First-principles data

- Mg2NF (I41/amd), interstitial Mg: HSE06 hybrid DFT (remark: further charges may be stable) transition level above valence band (+2/0) 3.25 eV, transition level below conduction band (+2/0) 0.35 eV
- ordered Mg0.25Zn0.75Se (P-43m), selenium self-interstitial: r2SCAN with HSE06 band edges (remark: further charges may be stable) transition level above valence band (+2/0) 0.40 eV, transition level below conduction band (+2/0) 2.24 eV